Computed values

| formula | symmetry | case | functional | result |
|---|---|---|---|---|
| niobium oxide dibromide | Cm, #8 | gap: HSE06, wavelength: 589, thickness: 500 | an independent-particle absorption spectrum (r2SCAN, shifted to HSE06's gap) | calculated blueshift of the optical absorption onset from the electronic band gap 0.76 eV; spread of the absorption onset energy E_onset between polarisations 0.26 eV; α(589 nm) 0.44 per μm; maximum theoretical power conversion efficiency (PCE) of a solar absorber layer 500 nm thick 11.6 % |
| tetragonal AuCsCl₃ perovskite | I4/mmm, #139 | - | an independent-particle absorption spectrum (r2SCAN+rVV10, shifted to HSE06's gap) | calculated blueshift of the optical absorption onset from the electronic band gap 0.04 eV |
| Li₃PO₂S₂ | P2₁/c, #14 | gap: G0W0, wavelength: 237, thickness: 500 | an independent-particle absorption spectrum (r2SCAN+rVV10, shifted to G0W0's gap) | calculated blueshift of the optical absorption onset from the electronic band gap 0.20 eV; index of refraction n for 237 nm light 2.06; birefringence at 237 nm 0.223 |
| Sr4SnTe5 | Imm2 | gap: HSE06, wavelength: 589, thickness: 500 | an independent-particle absorption spectrum (r2SCAN, shifted to HSE06's gap) | calculated blueshift of the optical absorption onset from the electronic band gap 0.00 eV; index of refraction n for 589 nm light 3.31; birefringence at 589 nm 0.654 |
| BaKSiP₂ | Fmmm, #69 | gap: HSE06, wavelength: 589, thickness: 50 | an independent-particle absorption spectrum (r2SCAN, shifted to HSE06's gap) | calculated blueshift of the optical absorption onset from the electronic band gap 0.06 eV; spread of the absorption onset energy E_onset between polarisations 0.41 eV; α(589 nm) 27.32 per μm; maximum theoretical power conversion efficiency (PCE) of a solar absorber layer 50 nm thick 18.7 %; index of refraction n for 589 nm light 3.07; birefringence at 589 nm 0.479 |
| Ta₂SrBa₃O₉ | P6₃/m, #176 | gap: G0W0, wavelength: 233, thickness: 500 | an independent-particle absorption spectrum (r2SCAN+rVV10, shifted to G0W0's gap) | calculated blueshift of the optical absorption onset from the electronic band gap 0.11 eV; index of refraction n for 233 nm light 2.13; birefringence at 233 nm 0.098 |
| AgTlTe | Pnma, #62 | gap: HSE06, wavelength: 589, thickness: 500 | an independent-particle absorption spectrum (r2SCAN+rVV10, shifted to HSE06's gap) | calculated blueshift of the optical absorption onset from the electronic band gap 0.23 eV; index of refraction n for 589 nm light 4.96; birefringence at 589 nm 0.765 |
| ordered HgIn₂Se₀.₅S₃.₅ | R3m, #160 | gap: HSE06, wavelength: 589, thickness: 500 | an independent-particle absorption spectrum (r2SCAN, shifted to HSE06's gap) | calculated blueshift of the optical absorption onset from the electronic band gap 0.26 eV; spread of the absorption onset energy E_onset between polarisations 0.08 eV; α(589 nm) 5.41 per μm; maximum theoretical power conversion efficiency (PCE) of a solar absorber layer 500 nm thick 25.6 %; index of refraction n for 589 nm light 3.01; birefringence at 589 nm 0.044 |
| BiCaNaSe₃ | Cm, #8 | gap: HSE06, wavelength: 1550, thickness: 500 | an independent-particle absorption spectrum (r2SCAN+rVV10, shifted to HSE06's gap) | calculated blueshift of the optical absorption onset from the electronic band gap 0.21 eV; spread of the absorption onset energy E_onset between polarisations 0.13 eV; α(1550 nm) 0.00 per μm; maximum theoretical power conversion efficiency (PCE) of a solar absorber layer 500 nm thick 20.0 %; index of refraction n for 1550 nm light 3.04; birefringence at 1550 nm 0.481 |
| LiSiC₂ | P3̄m1, #164 | gap: HSE06, wavelength: 589, thickness: 500 | an independent-particle absorption spectrum (r2SCAN, shifted to HSE06's gap) | calculated blueshift of the optical absorption onset from the electronic band gap 0.10 eV; index of refraction n for 589 nm light 2.51; birefringence at 589 nm 0.136 |
| TiNa₂O₃ | P2₁/c, #14 | gap: G0W0, wavelength: 278, thickness: 500 | an independent-particle absorption spectrum (r2SCAN+rVV10, shifted to G0W0's gap) | calculated blueshift of the optical absorption onset from the electronic band gap 0.02 eV; index of refraction n for 278 nm light 1.86; birefringence at 278 nm 0.133 |
| ordered K₀.₅Na₀.₅BeF₃ | P1, #1 | gap: HSE06, wavelength: 589, thickness: 500 | an independent-particle absorption spectrum (r2SCAN+rVV10, shifted to HSE06's gap) | calculated blueshift of the optical absorption onset from the electronic band gap 0.36 eV; spread of the absorption onset energy E_onset between polarisations 0.33 eV; α(589 nm) 0.00 per μm; maximum theoretical power conversion efficiency (PCE) of a solar absorber layer 500 nm thick 0.0 %; index of refraction n for 589 nm light 1.32; birefringence at 589 nm 0.002 |
| RaLiF₃ | Pm3̄m, #221 | gap: HSE06, wavelength: 193, thickness: 500 | an independent-particle absorption spectrum (r2SCAN, shifted to HSE06's gap) | calculated blueshift of the optical absorption onset from the electronic band gap 0.47 eV; index of refraction n for 193 nm light 1.68; birefringence at 193 nm 0.000 |
| thallium hexafluoroarsenate | R3̄, #148 | gap: HSE06, wavelength: 589, thickness: 500 | an independent-particle absorption spectrum (r2SCAN, shifted to HSE06's gap) | calculated blueshift of the optical absorption onset from the electronic band gap 0.12 eV; spread of the absorption onset energy E_onset between polarisations 0.00 eV; α(589 nm) 0.00 per μm; maximum theoretical power conversion efficiency (PCE) of a solar absorber layer 500 nm thick 0.0 %; index of refraction n for 589 nm light 1.59; birefringence at 589 nm 0.010 |
| ordered In₀.₅Ga₀.₅Se | R3m, #160 | gap: HSE06, wavelength: 821, thickness: 500 | an independent-particle absorption spectrum (r2SCAN, shifted to HSE06's gap) | calculated blueshift of the optical absorption onset from the electronic band gap 0.19 eV; spread of the absorption onset energy E_onset between polarisations 0.87 eV |
| SnTiO₄ | Cmmm, #65 | - | an independent-particle absorption spectrum (r2SCAN, shifted to G0W0's gap) | calculated blueshift of the optical absorption onset from the electronic band gap 0.70 eV |
| TaCu₂KS₄ | P2, #3 | gap: own, wavelength: 589, thickness: 500 | r2SCAN+rVV10 | calculated blueshift of the optical absorption onset from the electronic band gap 0.24 eV; calculated Kane energy at the minimum direct band gap 0.25 eV; spread of the absorption onset energy E_onset between polarisations 0.26 eV; α(589 nm) 0.00 per μm; maximum theoretical power conversion efficiency (PCE) of a solar absorber layer 500 nm thick 12.6 %; index of refraction n for 589 nm light 2.64 |
| PtK₂P₂ | Cmcm, #63 | gap: HSE06, wavelength: 589, thickness: 500 | an independent-particle absorption spectrum (r2SCAN+rVV10, shifted to HSE06's gap) | calculated blueshift of the optical absorption onset from the electronic band gap 0.19 eV; spread of the absorption onset energy E_onset between polarisations 0.67 eV; α(589 nm) 24.98 per μm; maximum theoretical power conversion efficiency (PCE) of a solar absorber layer 500 nm thick 27.8 %; index of refraction n for 589 nm light 3.21; birefringence at 589 nm 0.818 |
| BeNa₂K₂P₂ | R3̄m, #166 | gap: own, wavelength: 589, thickness: 500 | DFT (r2SCAN) | calculated blueshift of the optical absorption onset from the electronic band gap 0.71 eV; calculated Kane energy at the minimum direct band gap 0.00 eV |
| thorium ditelluride | Pnma, #62 | gap: G0W0, wavelength: 1064, thickness: 500 | an independent-particle absorption spectrum (r2SCAN+rVV10, shifted to G0W0's gap) | calculated blueshift of the optical absorption onset from the electronic band gap 0.38 eV; spread of the absorption onset energy E_onset between polarisations 0.81 eV; α(1064 nm) 1.02 per μm; maximum theoretical power conversion efficiency (PCE) of a solar absorber layer 500 nm thick 16.2 %; index of refraction n for 1064 nm light 3.66; birefringence at 1064 nm 0.005 |
| ScKSe₂ | R3̄m, #166 | gap: own, wavelength: 589, thickness: 500 | r2SCAN+rVV10 | calculated blueshift of the optical absorption onset from the electronic band gap 0.65 eV; calculated Kane energy at the minimum direct band gap 2.01 eV; spread of the absorption onset energy E_onset between polarisations 0.34 eV; α(589 nm) 0.00 per μm; maximum theoretical power conversion efficiency (PCE) of a solar absorber layer 500 nm thick 10.2 %; index of refraction n for 589 nm light 2.94 |
| PdK₂H₂ | Fdd2, #43 | gap: HSE06, wavelength: 589, thickness: 500 | an independent-particle absorption spectrum (r2SCAN, shifted to HSE06's gap) | calculated blueshift of the optical absorption onset from the electronic band gap 0.11 eV; index of refraction n for 589 nm light 2.37; birefringence at 589 nm 0.780 |
| LiBiSe2 | R-3m | gap: HSE06, wavelength: 589, thickness: 500 | an independent-particle absorption spectrum (r2SCAN, shifted to HSE06's gap) | calculated blueshift of the optical absorption onset from the electronic band gap 0.45 eV; spread of the absorption onset energy E_onset between polarisations 0.49 eV; α(589 nm) 1.32 per μm; maximum theoretical power conversion efficiency (PCE) of a solar absorber layer 500 nm thick 20.7 %; index of refraction n for 589 nm light 4.12; birefringence at 589 nm 0.332 |
| AlLiCs₂Cl₆ | Fm3̄m, #225 | gap: HSE06, wavelength: 589, thickness: 500 | an independent-particle absorption spectrum (r2SCAN+rVV10, shifted to HSE06's gap) | calculated blueshift of the optical absorption onset from the electronic band gap 0.34 eV; spread of the absorption onset energy E_onset between polarisations 0.00 eV; α(589 nm) 0.00 per μm; maximum theoretical power conversion efficiency (PCE) of a solar absorber layer 500 nm thick 0.0 %; index of refraction n for 589 nm light 1.77; birefringence at 589 nm 0.000 |